Compound & System & Functional & Remark & Result \\
\hline
non-crystalline In-Ga oxide of metal composition In:Ga = 2:1 & O atom (neighbours Ga at 1.87 Å (which has 4 O), Ga at 1.91 Å (4 O), In at 2.33 Å (6 O), In at 2.37 Å (7 O); 3.96 Å from the defect) at an O vacancy (charge 0; the missing O was bonded to 3 In and 1 Ga; nearest metals In at 2.0 Å, In at 2.1 Å, In at 2.1 Å, Ga at 2.3 Å and Ga at 4.0 Å) & LAK on r²SCAN geometries & such values missed their lab check; a learned potential made the glass; it may ionize in a larger cell & quadrupole coupling C_Q of ¹⁷O -3.84 MHz; field-gradient asymmetry η 0.14 \\
non-crystalline In–Ga–Zn oxide with [In]:[Ga]:[Zn] = 3:1:1 & O atom (bonded to 2 In and 1 Ga; to 1 In and 1 Ga without the defect; 3.63 Å from the defect) at an O vacancy (charge 0; the missing O was bonded to 4 In; nearest metals In at 1.8 Å, In at 1.9 Å, In at 2.3 Å, In at 2.8 Å and Zn at 3.8 Å) & LAK on r²SCAN geometries & such values missed their lab check; a learned potential made the glass; the structure isn't a minimum in HSE06; includes a lasting rearrangement of the glass & quadrupole coupling C_Q of ¹⁷O 4.70 MHz \\
non-crystalline In–Ga–Zn oxide with [In]:[Ga]:[Zn] = 3:2:1 & O atom (bonded to 2 In, 1 Ga and 1 Zn; to 1 In, 1 Ga and 1 Zn without the defect; 3.46 Å from the defect) at an O vacancy holding one H (charge +1; as H on metal; the missing O was bonded to 1 In and 2 Ga; nearest metals Ga at 1.7 Å, Ga at 2.1 Å, In at 2.5 Å, Ga at 3.0 Å and Zn at 3.6 Å) & DFT-r2SCAN & such values missed their lab check; a learned potential made the glass & quadrupole coupling C_Q of ¹⁷O 2.29 MHz; field-gradient asymmetry η 0.82 \\
non-crystalline In–Ga–Zn oxide with [In]:[Ga]:[Zn] = 2:3:1 & O atom (bonded to 1 In and 2 Ga at 1.84 to 2.23 Å), quenched sample no. 5, free of defects & HSE06 on r²SCAN geometries & such values missed their lab check; a learned potential made the glass & quadrupole coupling C_Q of ¹⁷O 6.17 MHz \\
non-crystalline In-Zn oxide of metal composition In:Zn = 1:3 & O atom (bonded to 1 In and 3 Zn; 2.91 Å from the defect) (the lower in coupling of 2 such) at an O vacancy holding two H (charge 0; as two H on metals; the missing O was bonded to 4 Zn; nearest metals Zn at 1.7 Å, Zn at 2.0 Å, Zn at 2.5 Å, Zn at 3.1 Å and Zn at 3.4 Å) & HSE06 on r²SCAN geometries & such values missed their lab check; a learned potential made the glass; includes a lasting rearrangement of the glass & quadrupole coupling C_Q of ¹⁷O 1.18 MHz \\
non-crystalline In–Ga–Zn oxide with [In]:[Ga]:[Zn] = 1:3:2 & O atom (neighbours Ga at 1.81 Å (which has 5 O), Zn at 1.87 Å (5 O), Zn at 2.01 Å (4 O); 3.03 Å from the defect) at an O vacancy holding one H (charge +1; as H on metal; the missing O was bonded to 3 Ga; nearest metals Ga at 1.8 Å, Ga at 1.8 Å, Ga at 3.3 Å, Ga at 3.4 Å and Ga at 3.4 Å) & HSE06 on r²SCAN geometries & such values missed their lab check; a learned potential made the glass & quadrupole coupling C_Q of ¹⁷O -2.78 MHz; field-gradient asymmetry η 0.62 \\
non-crystalline In–Ga–Zn oxide with [In]:[Ga]:[Zn] = 1:3:6 & O atom (bonded to 1 Ga and 3 Zn at 1.87 to 2.06 Å), quenched sample no. 7, free of defects & DFT-r2SCAN & such values missed their lab check; a learned potential made the glass & quadrupole coupling C_Q of ¹⁷O -2.33 MHz; field-gradient asymmetry η 0.70 \\
non-crystalline In-Ga oxide of metal composition In:Ga = 1:5 & O atom (bonded to 3 Ga; to 1 In and 3 Ga without the defect; 3.65 Å from the defect) at an O vacancy (charge +2; the missing O was bonded to 3 Ga; nearest metals Ga at 1.4 Å, Ga at 2.2 Å, Ga at 2.4 Å, Ga at 3.4 Å and Ga at 3.5 Å) & LAK on r²SCAN geometries & such values missed their lab check; a learned potential made the glass; the structure isn't a minimum in HSE06; includes a lasting rearrangement of the glass & quadrupole coupling C_Q of ¹⁷O 4.75 MHz \\
non-crystalline In–Ga–Zn oxide with [In]:[Ga]:[Zn] = 1:2:1 & O atom (bonded to 2 In and 1 Ga; 1.85 Å from the defect) at interstitial H (charge +1; as a hydroxyl; nearest metals Ga at 2.3 Å, Ga at 2.4 Å, In at 2.8 Å, Ga at 2.9 Å and In at 3.0 Å) & HSE06 on r²SCAN geometries & such values missed their lab check; a learned potential made the glass; includes a lasting rearrangement of the glass; the sign means little, as η is near 1 & quadrupole coupling C_Q of ¹⁷O 4.47 MHz \\
non-crystalline Ga$_{2}$O$_{3}$ & O atom (bonded to 3 Ga; 2.77 Å from the defect) at an O vacancy (charge 0; the missing O was bonded to 3 Ga; nearest metals Ga at 1.5 Å, Ga at 1.6 Å, Ga at 2.1 Å, Ga at 3.2 Å and Ga at 3.4 Å) & LAK on r²SCAN geometries & such values missed their lab check; a learned potential made the glass & quadrupole coupling C_Q of ¹⁷O 4.49 MHz \\
non-crystalline In-Zn oxide of metal composition In:Zn = 5:1 & O atom (bonded to 4 In; 3.61 Å from the defect) at an O vacancy holding two H (charge +2; as one H on metal and a hydroxyl; the missing O was bonded to 2 In and 1 Zn; nearest metals Zn at 1.9 Å, In at 2.3 Å, In at 2.5 Å, Zn at 2.7 Å and In at 3.4 Å) & DFT-r2SCAN & such values missed their lab check; a learned potential made the glass & quadrupole coupling C_Q of ¹⁷O -2.88 MHz; field-gradient asymmetry η 0.49 \\
non-crystalline In–Ga–Zn oxide with [In]:[Ga]:[Zn] = 1:1:2 & O atom (bonded to 1 Ga and 2 Zn; 2.92 Å from the defect) at an O vacancy (charge +2; the missing O was bonded to 1 Ga and 2 Zn; nearest metals Zn at 2.4 Å, Zn at 2.5 Å, Ga at 3.0 Å, Zn at 3.1 Å and Ga at 3.3 Å) & LAK on r²SCAN geometries & such values missed their lab check; a learned potential made the glass & quadrupole coupling C_Q of ¹⁷O 4.81 MHz \\